Calculated properties

| Compound | Space group | Method | ΔE$_f$ [eV atom⁻¹] |
|---|---|---|---|
| PdAu$_5$Ag$_4$ | P2/m | DFT (PBEsol) | -0.1 |